DFT results

When Al5As5GaSb in P3m1 is calculated with GGA-PBEsol, the min. optical phonon freq. at Γ (imag. as negative) is 36.91 cm-1. We ran PBE0-1/3 on Ag2CsRb3Te4Tl2 in Pm and found that its min. optical phonon freq. at Γ (imag. as negative) is 20.61 cm-1. When CdInLiSe3 in Cm (+2.4% equibiaxial strain in (001)) is calculated with GGA-PBEsol, the min. optical phonon freq. at Γ (imag. as negative) is 47.17 cm-1. When Br4FLi5 in R-3m is calculated with PET-MAD-S 1.6 (machine-learned potential), the min. optical phonon freq. at Γ (imag. as negative) is -185.7 cm-1. We ran PET-MAD-S 1.6 (machine-learned potential) on SiSe2 in Ibam and found that its min. optical phonon freq. at Γ (imag. as negative) is -34.22 cm-1. When ScNiF6 in R-3 (at 6 GPa) is calculated with GGA-PBEsol (remark: doubtful), the min. optical phonon freq. at Γ (imag. as negative) is -33.80 cm-1. We ran HSE06 hybrid DFT on Ti5Mo in P-1 and found that its min. optical phonon freq. at Γ (imag. as negative) is 111.4 cm-1. When CdCo2P2 in I4/mmm (+1.5% equibiaxial strain in (100)) is calculated with r2SCAN meta-GGA, the min. optical phonon freq. at Γ (imag. as negative) is 107.7 cm-1. We ran PET-MAD-S 1.6 (machine-learned potential) on CaS5Sr4 in I4/mmm and found that its min. optical phonon freq. at Γ (imag. as negative) is 55.89 cm-1, its directionally averaged lattice thermal conductivity κL at 300 K is 7.261 W m⁻¹ K⁻¹, its κL (⊥ c, 300 K) is 8.163 W m⁻¹ K⁻¹ and its orientation-averaged phonon thermal conductivity at 300 K for isotopically pure material is 7.315 W m⁻¹ K⁻¹. When Br4Na2Sn in Cmmm is calculated with MACE-MPA-0 (machine-learned potential), the min. optical phonon freq. at Γ (imag. as negative) is 23.54 cm-1. When GeSb3 in R-3m is calculated with optB88-vdW, the min. optical phonon freq. at Γ (imag. as negative) is 43.02 cm-1. We ran PET-MAD-S 1.6+D3(BJ) (machine-learned potential) on HfS6Ti2 in P-31m (-0.5% equibiaxial strain in (0001)) and found that its min. optical phonon freq. at Γ (imag. as negative) is 79.72 cm-1.